Simulation summary

We ran r2SCAN + one-dimensional multiphonon theory with HSE06 coupling on Cd_i in elemental silicon (total magnetic moment 1 μB for q = +1 and 0 μB for q = 0, metastable configuration at q = +1) (remark: one charge is never the lowest (negative U); one vibration describes it poorly; one charge would lose its carrier to a band; such values missed their lab check badly, and real capture can be far faster) and found that its direct multiphonon capture cross-section at 300 K (hole capture at charge 0) is 9.4e-21 cm².

When an O atom (bonded to 4 In; 3.98 Å from the defect) (the higher in coupling of 2 such) at an O vacancy holding two H (charge +2; as one H on metal and a hydroxyl; the missing O was bonded to 1 In and 2 Ga; nearest metals Ga at 1.7 Å, Ga at 2.2 Å, In at 2.4 Å, In at 3.2 Å and Ga at 3.4 Å) in amorphous In-Ga-O with In:Ga = 3:1 is calculated with HSE06 on r2SCAN geometries (remark: such values missed their lab check; a learned potential made the glass; includes a lasting rearrangement of the glass), the quadrupole coupling C_Q of ¹⁷O is 3.00 MHz.